Simulation summary

r2SCAN predicts that Si substituting for Ni at the Σ5 (210)[001] symmetric tilt grain boundary in fluorite NiSi2 (substituting for Ni 1.4 Å from the boundary plane, one antisite atom per 1.30 nm²) (remark: not checked against measurements) has an energy of the segregated solute minus that of the solute on a substitutional site in bulk NiSi2 of -1.57 eV.